DFT results

With r²SCAN+U, we obtain for Sm2MnTiO6 (space group No. 14) an electron effective mass m_e* along the b direction of 1.6 m₀, an electron mass 19° off the c-axis of 3.4 m₀ and a CB effective mass m_e* at 19° from the a* direction of 4.8 m₀. With r2SCAN, we obtain for Zr4AuGa3 (space group Pmm2) a G of 52.1 GPa, an E of 137 GPa, a Poisson ratio of 0.32, a D_calc of 8.14 g/cc, a bulk modulus of 123 GPa and a universal elastic anisotropy index of 3.7. With r2SCAN, we obtain for CeTm3S6 (space group No. 11) an elastic tensor component C44 of 39.6 GPa, an elastic tensor component C55 of 38.8 GPa, an elastic tensor component C66 of 26.1 GPa, an elastic tensor component C15 of 0.6 GPa, an elastic tensor component C25 of -0.3 GPa and an elastic tensor component C35 of -10.0 GPa. With r2SCAN, we obtain for the Mössbauer hyperfine parameters of 193Ir in IrCuSn4 (space group No. 141) a chemical isomer shift of Ir relative to iridium metal of -0.53 mm/s. Calculations on CaAg2F4 (space group No. 65) with r2SCAN yield an average Ag Bader charge of 0.76 e, an average Ca Bader charge of 1.66 e and an average F Bader charge of -0.80 e. With r2SCAN, we obtain for Zn2Ga4Al3 (space group No. 156) an interband contribution to ε_2 at 3 eV of 3.3 and an interband contribution to ε_2 at 5 eV of 0.84. With r2SCAN, we obtain for TiTaPdPt (space group P4mm) (remark: metallic, and in good metals electrons carry most of the heat) a bulk/shear modulus ratio of 2.72, a speed of longitudinal sound waves of 4.69 km/s, a transverse speed of sound of 2.33 km/s, an average acoustic velocity of 2.62 km/s, a characteristic Debye temperature Θ of 309 K and a minimum lattice contribution to the thermal conductivity of 0.82 W/(m·K). Calculations on Nb6PdPt (space group No. 200) with r2SCAN (remark: metallic, and in good metals electrons carry most of the heat) yield a bulk/shear modulus ratio of 2.44, a speed of longitudinal sound waves of 5.56 km/s, a transverse speed of sound of 2.86 km/s, an average acoustic velocity of 3.21 km/s, a characteristic Debye temperature Θ of 369 K and a minimum lattice contribution to the thermal conductivity of 0.94 W/(m·K).